When TaP (tetragonal, I41md) is measured, the density is 11.15 g/cm³ (theoretical density). r2SCAN gives TaP (P63/mmc) a density of 11.22 g/cm³, an energy above competing phases of 104 meV/atom, a cohesive energy of 6.59 eV/atom and a states at Fermi level of 0.40 per eV per atom.
r2SCAN predicts that BaLa3W8Si8C4 (P4/mmm) has a density of 9.56 g/cm³, an energy above competing phases of 48 meV/atom, a cohesive energy of 6.40 eV/atom and a states at Fermi level of 0.37 per eV per atom.
r2SCAN predicts that La3Nb3O11 (Pnnn) has a density of 6.48 g/cm³, an energy above competing phases of 83 meV/atom and a cohesive energy of 6.96 eV/atom.
r2SCAN predicts that LiBC8 (C2/m) has a density of 2.01 g/cm³, an energy above competing phases of 39 meV/atom, a cohesive energy of 6.96 eV/atom and a states at Fermi level of 0.01 per eV per atom.
r²SCAN+rVV10 predicts that Ti14V8SiCH3Se42 (R3) has a density of 4.82 g/cm³, an energy above competing phases of 46 meV/atom, a cohesive energy of 4.57 eV/atom and a states at Fermi level of 0.36 per eV per atom.
r²SCAN+rVV10 predicts that CsYTi2O6 (P4/mmm) has a density of 4.52 g/cm³, an energy above competing phases of 12 meV/atom and a cohesive energy of 6.57 eV/atom.
r²SCAN+rVV10 predicts that HgCd2Se3 (Cc) has a density of 6.41 g/cm³, an energy above competing phases of 12 meV/atom and a cohesive energy of 2.47 eV/atom.
r2SCAN gives Cs2Ba3Mo3Re2O20 (I-42d) a density of 4.99 g/cm³, an energy above competing phases of 22 meV/atom and a cohesive energy of 5.67 eV/atom.
r²SCAN+rVV10 gives RbNaCa2I6 (C2/m) a density of 3.67 g/cm³, an energy above competing phases of 32 meV/atom and a cohesive energy of 3.24 eV/atom.
r²SCAN+rVV10 gives GaAlTe2 (Cm) a density of 4.71 g/cm³, an energy above competing phases of -4 meV/atom and a cohesive energy of 3.39 eV/atom.
r²SCAN+rVV10 predicts that NaGaSnP2 (R3m) has a density of 3.90 g/cm³, an energy above competing phases of 40 meV/atom and a cohesive energy of 3.35 eV/atom.
r2SCAN gives Hf3Pb2CN (P2_1/m) a density of 12.14 g/cm³, an energy above competing phases of 62 meV/atom, a cohesive energy of 6.20 eV/atom and a states at Fermi level of 0.22 per eV per atom.
r²SCAN+rVV10 predicts that LiP3 (Pmn2_1) has a density of 2.15 g/cm³ and a cohesive energy of 3.36 eV/atom.
rev-vdW-DF2 predicts that Y3C4I2 (P2/c) has a density of 4.98 g/cm³, an energy above competing phases of 34 meV/atom and a states at Fermi level of 0.16 per eV per atom.
r2SCAN gives ScVO3 (R-3) a density of 4.40 g/cm³, an energy above competing phases of 57 meV/atom and a cohesive energy of 6.63 eV/atom.
r2SCAN predicts that BaSrLuSi2O2S4F3 (P-4m2) has a density of 3.69 g/cm³, an energy above competing phases of 175 meV/atom and a cohesive energy of 5.33 eV/atom.
r²SCAN+rVV10 gives Mg4CdTeSe4 (Imm2) a density of 3.91 g/cm³, an energy above competing phases of 52 meV/atom and a cohesive energy of 3.42 eV/atom.
r2SCAN predicts that LaNiIrGa2 (P4/nmm) has a density of 9.63 g/cm³, an energy above competing phases of 24 meV/atom, a cohesive energy of 4.96 eV/atom and a states at Fermi level of 0.68 per eV per atom.
r2SCAN predicts that Y3RuTe2 (C2/m) has a density of 6.21 g/cm³, an energy above competing phases of 96 meV/atom, a cohesive energy of 4.96 eV/atom and a states at Fermi level of 0.59 per eV per atom.
r²SCAN+D4 gives H4Si3O4 (P2_1/c) a density of 1.88 g/cm³ and an energy above competing phases of 34 meV/atom.
PBEsol gives Ta3AuC2Sb (P2_1/m) a density of 14.16 g/cm³, an energy above competing phases of 7 meV/atom and a states at Fermi level of 0.36 per eV per atom.
r²SCAN+U predicts that Cs4Fe5Ge4Si3O24 (P-1) has a density of 3.75 g/cm³.
r²SCANh gives K8Ba3CdIr4O16 (C2) a density of 5.51 g/cm³ and an energy above competing phases of 37 meV/atom.
HSE06 predicts that AgIn27As27I (R3) has a density of 5.53 g/cm³ and an energy above competing phases of 24 meV/atom.